Ru(0001)-(2×2) with 0.25 ML of O in hcp sites, C atom (in a molecule with no bond to the surface; bonded to 2 H, O and C) of intact adsorbed SiMe3(OEt), adsorbed at a surface density of 0.99 × 10¹⁴ per cm² by r²SCAN ΔSCF on r²SCAN+rVV10 geometries (remark: not checked against measurements) -> core-level C 1s binding-energy shift (relative to C bonded to 2 H, O and C in gaseous SiMe3(OEt), after adding the adsorbate-free surface's work function) -0.50 eV, initial-state part of the C 1s shift (relative to C bonded to 2 H, O and C in gaseous SiMe3(OEt), after adding the adsorbate-free surface's work function) 1.27 eV, final-state (screening) part of the C 1s shift (relative to C bonded to 2 H, O and C in gaseous SiMe3(OEt), after adding the adsorbate-free surface's work function) -1.77 eV
hydroxylated m-ZrO₂(1̄11) at a bridging OH coverage of 4.5 nm⁻², C atom (bonded to 3 C) of intact adsorbed benzaldehyde, adsorbed at a surface density of 0.75 × 10¹⁴ per cm² by PBEsol ΔSCF on r²SCAN+rVV10 geometries (remark: not checked against measurements; a bond of the surface opens) -> core-level C 1s binding-energy shift (relative to C bonded to 3 C in gaseous benzaldehyde) -1.28 eV
H-terminated Si(111) (one H per top-layer Si atom), C atom (in C2H2F3O2; bonded to H, 2 O and C) of reacted CF3COOH (turned into C2H2F3O2 (with H from the slab, on Si)), adsorbed at a surface density of 0.87 × 10¹⁴ per cm² by r²SCAN ΔSCF on r²SCAN+rVV10 geometries (remark: not checked against measurements; other products may be lower) -> core-level C 1s binding-energy shift (relative to C bonded to 2 O and C in gaseous CF3COOH) -3.16 eV, initial-state part of the C 1s shift (relative to C bonded to 2 O and C in gaseous CF3COOH) -0.97 eV, final-state (screening) part of the C 1s shift (relative to C bonded to 2 O and C in gaseous CF3COOH) -2.19 eV
amorphous SiO2 with 4.1 OH per nm², C atom (in C3H9OSi; bonded to 3 H and Si) of the adsorbed product of the step O-H* + SiHMe(OEt)2 → O-SiHMe(OEt)* + EtOH, coverage 0.69 per nm² by r²SCAN ΔSCF on r²SCAN+rVV10 geometries (remark: not checked against measurements; one small patch, and a learned potential made the glass; the surface is metastable, as it has a lower form; the product may have lower forms) -> core-level C 1s binding-energy shift (relative to C bonded to 3 H and Si in gaseous SiHMe(OEt)2) -0.04 eV, initial-state part of the C 1s shift (relative to C bonded to 3 H and Si in gaseous SiHMe(OEt)2) 0.56 eV, final-state (screening) part of the C 1s shift (relative to C bonded to 3 H and Si in gaseous SiHMe(OEt)2) -0.60 eV
amorphous Al₂O₃ with a surface OH density of 7.2 nm⁻², C atom (bonded to 3 H and Hf) of intact adsorbed Hf(MeCp)2Me(OMe), adsorbed at a surface density of 0.45 × 10¹⁴ per cm² by PBEsol ΔSCF on r²SCAN+rVV10 geometries (remark: not checked against measurements; one small patch, and a learned potential made the glass; the surface is metastable, as it has a lower form; a bond of the surface opens) -> core-level C 1s binding-energy shift (relative to C bonded to 3 H and Hf in gaseous Hf(MeCp)2Me(OMe)) -0.50 eV
Si₀.₅Ge₀.₅(100)-(2×1) slab whose dimer atoms each carry one Cl, C atom (in C4H10Al; bonded to 3 H and C; one of 2 alike) of reacted AlEt3 (split into C4H10AlCl (with Cl from the slab, with no bond to the surface) and C2H5 (on Si)), adsorbed at a surface density of 0.82 × 10¹⁴ per cm² by PBEsol ΔSCF on r²SCAN+rVV10 geometries (remark: not checked against measurements; one random arrangement of the alloy; other products may be lower) -> core-level C 1s binding-energy shift (relative to C bonded to 3 H and C in gaseous AlEt3) -1.19 eV
SiO₂ on the {0001} faces of 4H-SiC (structural model 4), C atom (bonded to 1 H at 1.08 Å and 3 C at 1.64 to 1.65 Å; 0.9 Å from the defect's centre; 0.9 Å into the 4H-SiC from the interface at the Si face (0001) of 4H-SiC) at a regular C-C bond with added F (charge -1; 0.2 Å into the 4H-SiC from the interface at the Si face (0001) of 4H-SiC) in a stack by PBEsol ΔSCF on HSE06 geometries (remark: atoms' shifts narrowly missed their lab check; one small model of the interface; the passivant doesn't stay bonded at the defect) -> core-level C 1s binding-energy shift (relative to the same atom without the defect) -0.57 eV, initial-state part of the C 1s shift (relative to the same atom without the defect) -0.56 eV, final-state (screening) part of the C 1s shift (relative to the same atom without the defect) -0.01 eV
adsorbate-free β-Si₃N₄(101̄0), C atom (in CH3; bonded to 3 H, and to Si of the surface; one of 2 alike) of reacted AlMe3 (split into CH3Al (on N) and 2 × CH3 (on Si)), adsorbed at a surface density of 0.76 × 10¹⁴ per cm² by r²SCAN ΔSCF on r²SCAN+rVV10 geometries (remark: not checked against measurements; other products may be lower) -> core-level C 1s binding-energy shift (relative to C bonded to 3 H and Al in gaseous AlMe3) 0.66 eV, initial-state part of the C 1s shift (relative to C bonded to 3 H and Al in gaseous AlMe3) 1.68 eV, final-state (screening) part of the C 1s shift (relative to C bonded to 3 H and Al in gaseous AlMe3) -1.02 eV
anatase TiO₂(001) hydroxylated to 4.7 terminal OH groups/nm², C atom (bonded to 2 H, C and Si) of intact adsorbed Si(nPr)Cl3, adsorbed at a surface density of 0.78 × 10¹⁴ per cm² by PBEsol ΔSCF on r²SCAN+rVV10 geometries (remark: not checked against measurements; the real surface's full reconstruction is left out) -> core-level C 1s binding-energy shift (relative to C bonded to 2 H, C and Si in gaseous Si(nPr)Cl3) -1.19 eV
4H-SiC [P63mc], C on Si's site next to S on C's site, 4H polytype, charge 0, on the C site with 4 Si at 1.88 to 1.90 Å and the Si site with 4 C at 1.88 to 1.89 Å, atom: C with 3 C at 1.62 Å, part of the defect by PBEsol ΔSCF on r²SCAN geometries (remark: such values missed their lab check) -> core-level C 1s binding-energy shift (relative to the mean over C's sites in the perfect crystal) 1.24 eV
Ge(100)-p(2×2) (clean, buckled dimers), C atom (in C6H18N3Sn; bonded to 3 H and N; one of 6 alike) of reacted Sn(NMe2)4 (split into C6H18N3Sn (on Ge) and C2H6N (on Ge)), adsorbed at a surface density of 0.78 × 10¹⁴ per cm² by HSE06 ΔSCF on r²SCAN+rVV10 geometries (remark: not checked against measurements; other products may be lower) -> core-level C 1s binding-energy shift (relative to C bonded to 3 H and N in gaseous Sn(NMe2)4) -0.60 eV
bare Rh(111), C atom (in C2H6Al; bonded to 3 H and Al, and to Rh of the surface) of the adsorbed product of the step AlMe3 → AlMe2* + Me*, coverage 1.01 per nm² by PBEsol ΔSCF on r²SCAN+rVV10 geometries (remark: not checked against measurements; the product may have lower forms) -> core-level C 1s binding-energy shift (relative to C bonded to 3 H and Al in gaseous AlMe3, after adding the adsorbate-free surface's work function) -0.62 eV
bare (100) face of TiN, C atom (bonded to 2 H, N and C) of intact adsorbed HNEtMe, adsorbed at a surface density of 0.86 × 10¹⁴ per cm² by r²SCAN ΔSCF on r²SCAN+rVV10 geometries (remark: not checked against measurements; the hole is probably overscreened in this small cell) -> core-level C 1s binding-energy shift (relative to C bonded to 2 H, N and C in gaseous HNEtMe, after adding the adsorbate-free surface's work function) -1.28 eV, final-state (screening) part of the C 1s shift (relative to C bonded to 2 H, N and C in gaseous HNEtMe, after adding the adsorbate-free surface's work function) -2.15 eV
hydroxylated monoclinic HfO2(-111), with 2.3 terminal OH and 2.3 bridging OH per nm², C atom (bonded to 3 H and C; 1.6 Å above the adsorbate-free surface's top heavy atom) of intact adsorbed Hf(NEt2)4, coverage 0.57 per nm² by r²SCAN ΔSCF on r²SCAN+rVV10 geometries (remark: not checked against measurements; at best metastable, as a reacted form is lower) -> core-level C 1s binding-energy shift (relative to C bonded to 3 H and C in gaseous Hf(NEt2)4) -0.25 eV, initial-state part of the C 1s shift (relative to C bonded to 3 H and C in gaseous Hf(NEt2)4) 0.86 eV, final-state (screening) part of the C 1s shift (relative to C bonded to 3 H and C in gaseous Hf(NEt2)4) -1.11 eV
hydroxylated (0001) surface of hexagonal La₂O₃ with 10.0 OH groups per nm², C atom (in C3H7AlO; bonded to 3 H and C; one of 2 alike) of the adsorbed product of the step O-H* + O-AlMe(OiPr)* → (O)2Al(OiPr)* + CH4 (earlier: AlMe2(OiPr) monomer binds at O-H and loses Me as CH4), adsorbed at a surface density of 0.83 × 10¹⁴ per cm² by HSE06 ΔSCF on r²SCAN+rVV10 geometries (remark: not checked against measurements; one of several forms of this termination; the surface is metastable, as it has a lower form; the product may have lower forms; a little less sure, as it converged slowly) -> core-level C 1s binding-energy shift (relative to C bonded to 3 H and C in gaseous AlMe2(OiPr)) -1.10 eV
clean NiSi(010) (Pnma setting, b the shortest axis), C atom (in C8H24N4Ta; bonded to 3 H and N; one of 8 alike) of reacted Ta(NMe2)5 (split into C8H24N4Ta (on Ni and Si) and C2H6N (on Ni and Si)), adsorbed at a surface density of 0.44 × 10¹⁴ per cm² by RPBE ΔSCF on r²SCAN+rVV10 geometries (remark: not checked against measurements; the thin slab distorts; the surface is metastable, as it has a lower form; other products may be lower; a charge-transfer final state, so the main line may lie higher) -> core-level C 1s binding-energy shift (relative to C bonded to 3 H and N in gaseous Ta(NMe2)5, after adding the adsorbate-free surface's work function) 0.29 eV